Q: What does transition-state theory on HSE06-D3(BJ)//r2SCAN+rVV10 give for the etch step H2O2(g) → OH (on the site's neighbour Si) + OH (on the site's own Si), with the surface's Si-Si parted (the first reaction of H2O2 near the Si-O back bond of (*O)2(*SiH)SiH; O inserted in two of its back bonds) on Si(100)-2×1 with the dangling bond of every dimer atom saturated by one H (1.18 nm² slab model) (remark: r2SCAN+rVV10 missed its lab check on barriers; another bond may react more easily)?
A: The log10 of the rate of crossing the barrier in s⁻¹ (from the gas at 1 Torr, per free site, 25 °C) is -8.9, the log10 of the rate of crossing the barrier in s⁻¹ (from the gas at 1 Torr, per free site, 250 °C) is -4.1, the log10 of the rate of crossing the barrier in s⁻¹ (from the gas at 1 Torr, per free site, 600 °C) is -1.3, the log10 of the rate constant of crossing the barrier in s⁻¹ (from the adsorbed state, 25 °C) is -1.6 and the log10 of the rate constant of crossing the barrier in s⁻¹ (from the adsorbed state, 250 °C) is 4.4.

Task: estimate the transition-state theory on RPBE//r2SCAN+rVV10 result for the etch step (*Ge)2SiF2 + HF(g) → (*Ge)SiF3 + *GeH (HF breaking the Si-Ge back bond; once the site has reacted with 1 F2) on Si0.5Ge0.5(100)-(2×1), with one F on each dimer atom (at a site where one Si atom starts bonded to F at 1.58, F at 1.59, Ge at 2.37, Ge at 2.37 Å, 1.22 nm² cell) (remark: r2SCAN+rVV10 missed its lab check on barriers; one random arrangement of the alloy).
Answer: log10 of the rate of crossing the barrier in s⁻¹ (from the gas at 1 Torr, per free site, 25 °C) -18.7, log10 of the rate of crossing the barrier in s⁻¹ (from the gas at 1 Torr, per free site, 250 °C) -9.7 and log10 of the rate of crossing the barrier in s⁻¹ (from the gas at 1 Torr, per free site, 600 °C) -4.7

Task: estimate the transition-state theory on r2SCAN+rVV10 result for the reaction Al(CH3)3(g) → Al(CH3)2* + CH3* (dissociative adsorption; Al(CH3)2 goes to the As atom and CH3 to the Ga atom) at two bonded surface atoms (bare Ga and bare As) on adsorbate-free GaAs(110) (lateral cell area of 1.35 nm²) (remark: this method missed its lab check on barriers).
Answer: log10 of the rate of crossing the barrier in s⁻¹ (from the gas at 1 Torr, per free site, 700 °C) 4.3, log10 of the rate constant of crossing the barrier in s⁻¹ (from the adsorbed state, 400 °C) 10.8, log10 of the rate constant of crossing the barrier in s⁻¹ (from the adsorbed state, 550 °C) 11.2 and log10 of the rate constant of crossing the barrier in s⁻¹ (from the adsorbed state, 700 °C) 11.4

Task: estimate the transition-state theory on RPBE//r2SCAN+rVV10 result for the reaction O-H* + TaCl5 → O-TaCl4* + HCl (first ligand exchange) on α-cristobalite SiO2(101) with 4.9 single silanols per nm² (1.63 nm² cell) (remark: r2SCAN+rVV10 missed its lab check on barriers; the products lie above the transition state).
Answer: log10 of the rate of crossing the barrier in s⁻¹ (from the gas at 1 Torr, per free site, 200 °C) -9.2, log10 of the rate of crossing the barrier in s⁻¹ (from the gas at 1 Torr, per free site, 300 °C) -7.7 and log10 of the rate of crossing the barrier in s⁻¹ (from the gas at 1 Torr, per free site, 400 °C) -6.6

Task: estimate the transition-state theory on HSE06-D3(BJ)//r2SCAN+rVV10 result for the reaction N-WCl4* + NH3 → N-WCl3(NH2)* + HCl (co-reactant's ligand exchange; following N-H* + WCl5 → N-WCl4* + HCl; the grafted W is bonded to one N of the surface; one surface proton has also moved) on β-Si3N4(0001) substrate with reactive-site densities of 6.0 NH2/nm² and 6.0 NH/nm² (lateral cell area of 1.50 nm²) (remark: r2SCAN+rVV10 missed its lab check on barriers; the products lie above the transition state).
Answer: log10 of the rate of crossing the barrier in s⁻¹ (from the gas at 1 Torr, per free site, 200 °C) -1.7, log10 of the rate of crossing the barrier in s⁻¹ (from the gas at 1 Torr, per free site, 300 °C) -1.1, log10 of the rate of crossing the barrier in s⁻¹ (from the gas at 1 Torr, per free site, 400 °C) -0.7, log10 of the rate constant of crossing the barrier in s⁻¹ (from the adsorbed state, 100 °C) -3.1, log10 of the rate constant of crossing the barrier in s⁻¹ (from the adsorbed state, 200 °C) 0.1 and log10 of the rate constant of crossing the barrier in s⁻¹ (from the adsorbed state, 300 °C) 2.2

Task: estimate the transition-state theory on rev-vdW-DF2//r2SCAN+rVV10 result for the etch step HBr(g) → Br (on 3 Au) + H (on 1 Au) (HBr breaking its H-Br bond) on pristine Au(111) surface (A = 1.16 nm² per surface cell) (remark: not checked against measurements).
Answer: log10 of the rate of crossing the barrier in s⁻¹ (from the gas at 1 Torr, per free site, 25 °C) 2.8, log10 of the rate of crossing the barrier in s⁻¹ (from the gas at 1 Torr, per free site, 250 °C) 2.8, log10 of the rate of crossing the barrier in s⁻¹ (from the gas at 1 Torr, per free site, 600 °C) 3.0, log10 of the rate constant of crossing the barrier in s⁻¹ (from the adsorbed state, 25 °C) 8.2, log10 of the rate constant of crossing the barrier in s⁻¹ (from the adsorbed state, 250 °C) 9.9 and log10 of the rate constant of crossing the barrier in s⁻¹ (from the adsorbed state, 600 °C) 10.8

Q: What does transition-state theory on rev-vdW-DF2//r2SCAN+rVV10 give for the reaction O-H* + GaMe3 → O-GaMe2* + CH4 (first ligand exchange) on hydroxylated monoclinic ZrO2(-111), with 2.3 terminal OH, 2.3 bridging OH and 2.3 H2O per nm² (lateral cell area of 1.33 nm²) (remark: r2SCAN+rVV10 missed its lab check on barriers)?
A: The log10 of the rate of crossing the barrier in s⁻¹ (from the gas at 1 Torr, per free site, 100 °C) is 2.0, the log10 of the rate of crossing the barrier in s⁻¹ (from the gas at 1 Torr, per free site, 200 °C) is 1.5, the log10 of the rate of crossing the barrier in s⁻¹ (from the gas at 1 Torr, per free site, 300 °C) is 1.1 and the log10 of the rate of crossing the barrier in s⁻¹ (from the gas at 1 Torr, per free site, 400 °C) is 0.9.

Q: What does transition-state theory on ωB97M-V//r2SCAN+rVV10 give for the ligand transfer F* + SiCl4 → Cl* + SiFCl3, which hands Cl to a top Zn atom (originally bonded to 4 F and 1 O) on fluorinated ZnO(10-10) in the wurtzite structure, 11.9×10¹⁴ F/cm² (A = 1.34 nm² per surface cell) (remark: r2SCAN+rVV10 missed its lab check on barriers; the surface is metastable, as it has a lower form)?
A: The log10 of the rate of crossing the barrier in s⁻¹ (from the gas at 1 Torr, per free site, 150 °C) is -0.6, the log10 of the rate of crossing the barrier in s⁻¹ (from the gas at 1 Torr, per free site, 250 °C) is -0.3, the log10 of the rate of crossing the barrier in s⁻¹ (from the gas at 1 Torr, per free site, 350 °C) is 0.0, the log10 of the rate constant of crossing the barrier in s⁻¹ (from the adsorbed state, 150 °C) is 4.6, the log10 of the rate constant of crossing the barrier in s⁻¹ (from the adsorbed state, 250 °C) is 6.0 and the log10 of the rate constant of crossing the barrier in s⁻¹ (from the adsorbed state, 350 °C) is 6.9.

Q: What does transition-state theory on r2SCAN+rVV10 give for the reaction Al(CH3)3(g) + H* → Al(CH3)2* + CH4(g) (exchange with a surface group; the molecule's C atom bonds to the surface group's H atom, and the rest of the molecule stays on the surface) at a surface P atom on H-covered InP(001)-2×2 (one hydrogen atom per dimer, 1.39 nm² surface cell) (remark: not checked against measurements)?
A: The log10 of the rate of crossing the barrier in s⁻¹ (from the gas at 1 Torr, per free site, 400 °C) is 1.8, the log10 of the rate of crossing the barrier in s⁻¹ (from the gas at 1 Torr, per free site, 550 °C) is 1.5, the log10 of the rate of crossing the barrier in s⁻¹ (from the gas at 1 Torr, per free site, 700 °C) is 1.4, the log10 of the rate constant of crossing the barrier in s⁻¹ (from the adsorbed state, 400 °C) is 6.5, the log10 of the rate constant of crossing the barrier in s⁻¹ (from the adsorbed state, 550 °C) is 7.6 and the log10 of the rate constant of crossing the barrier in s⁻¹ (from the adsorbed state, 700 °C) is 8.4.

Q: What does transition-state theory on rev-vdW-DF2//r2SCAN+rVV10 give for the reaction SiH2Cl2(g) → SiHCl2* + H* (dissociative adsorption) at the two atoms of one dimer (bare Si and bare Si) on clean Si(001)-2×1, with one Sb atom in the nearest like top site that isn't bonded to the site (2.36 nm² cell) (remark: r2SCAN+rVV10 missed its lab check on barriers)?
A: The log10 of the rate of crossing the barrier in s⁻¹ (from the gas at 1 Torr, per free site, 400 °C) is 1.8, the log10 of the rate of crossing the barrier in s⁻¹ (from the gas at 1 Torr, per free site, 600 °C) is 1.7, the log10 of the rate of crossing the barrier in s⁻¹ (from the gas at 1 Torr, per free site, 800 °C) is 1.7, the log10 of the rate of crossing the barrier in s⁻¹ (from the gas at 1 Torr, per free site, 1000 °C) is 1.7, the log10 of the rate constant of crossing the barrier in s⁻¹ (from the adsorbed state, 400 °C) is 10.2 and the log10 of the rate constant of crossing the barrier in s⁻¹ (from the adsorbed state, 600 °C) is 10.6.

Q: What does transition-state theory on ωB97M-V//r2SCAN+rVV10 give for the reaction BCl3(g) + H* → BCl2* + HCl(g) (exchange with a surface group; the two bonds swap partners) at a surface Ge atom on hydrogen-terminated Ge(110) surface (lateral cell area of 1.36 nm²) (remark: not checked against measurements)?
A: The log10 of the rate of crossing the barrier in s⁻¹ (from the gas at 1 Torr, per free site, 300 °C) is -13.0, the log10 of the rate of crossing the barrier in s⁻¹ (from the gas at 1 Torr, per free site, 400 °C) is -10.7, the log10 of the rate of crossing the barrier in s⁻¹ (from the gas at 1 Torr, per free site, 500 °C) is -9.0, the log10 of the rate constant of crossing the barrier in s⁻¹ (from the adsorbed state, 300 °C) is -5.0, the log10 of the rate constant of crossing the barrier in s⁻¹ (from the adsorbed state, 400 °C) is -2.4 and the log10 of the rate constant of crossing the barrier in s⁻¹ (from the adsorbed state, 500 °C) is -0.5.

Q: What does transition-state theory on r2SCAN+rVV10 give for the etch step CH3Cl(g) → CH3 (on 1 O) + Cl (on 2 Hf) (CH3Cl breaking its C-Cl bond) on bare (001) surface of monoclinic HfO2 (A = 1.06 nm² per surface cell) (remark: not checked against measurements; the surface is metastable, as it has a lower form)?
A: The log10 of the rate of crossing the barrier in s⁻¹ (from the gas at 1 Torr, per free site, 250 °C) is -5.9, the log10 of the rate of crossing the barrier in s⁻¹ (from the gas at 1 Torr, per free site, 600 °C) is -2.5, the log10 of the rate constant of crossing the barrier in s⁻¹ (from the adsorbed state, 25 °C) is -15.7, the log10 of the rate constant of crossing the barrier in s⁻¹ (from the adsorbed state, 250 °C) is -3.5 and the log10 of the rate constant of crossing the barrier in s⁻¹ (from the adsorbed state, 600 °C) is 3.0.